With rSCAN, we obtain for the (11-20) surface of Sc3C2F (P-3m1) (8.3 Å film) a theoretical bandgap of 0.59 eV. With LDA, we obtain for a neutral vacancy on the Sn sublattice (VSn) in Si3Ge2Sn (P3m1) (+1% biaxial strain in the (0001) plane of the ordered structure, 24-atom supercell, referenced to the pure elements) (remark: doubtful: it includes the strain energy of another functional's geometry) a formation enthalpy of 2.03 eV. Calculations on the Ag3Al(100) surface (Pmmn) (6.9 Å thin film) with PBEsol yield a theoretical bandgap of 0.00 eV. Calculations on a P atom occupying a Si lattice site (PSi) (site 4 of 5) in Sn3Si5 (R3m) (+1.6% biaxial strain in the (0001) plane, 1/20 doping) with PET-OMat-S (machine-learned potential) yield a substitution energy of 0.29 eV. Calculations on ZrHf2TaNbN5 (Imm2) with PET-MAD-S 1.6 (machine-learned potential) yield a V/N of 11.4 Å³/atom. Calculations on the InGaAl2O6(10-10) surface (P-3m1) (5.5 Å thin film) with PBEsol yield a theoretical direct band gap of 1.744 eV. With PBE, we obtain for SnGeSe2 (P21/m) a theoretical bandgap of 0.53 eV. Calculations on InAlO3 (P6_3/mmc) with PBE0@PBE yield a theoretical largest energy gap near the Fermi level of 4.734 eV and a theoretical E_LUMO − E_HOMO of 4.734 eV. With PBE, we obtain for FeCo3PdNi3 (P4mm) a N(E) within ~0.4 eV of E_F of 1.083 states/eV per atom, a spin polarization P close to the Fermi level of -67.69 % and a largest atomic spin magnetic moment of 2.794 μ_B. Calculations on the Ni2Cu5(11-20) surface (R-3m) (6.3 Å thin film) with PBE yield a N(E) within ~0.2 eV of E_F of 0.719 states/eV per atom, a spin polarization P close to the Fermi level of -36.29 % and a largest atomic spin magnetic moment of 0.466 μ_B. Calculations on the Mg2ZnO3(001) surface (Immm) (9.1 Å thin film) with PBE yield an electron affinity (EA) of 3.04 eV. With PBE, we obtain for Ga3Nb3N8 (P-6) (remark: doubtful: the k-points may have missed a band edge, or a crossing of bands) a theoretical largest energy gap near the Fermi level of 0.665 eV.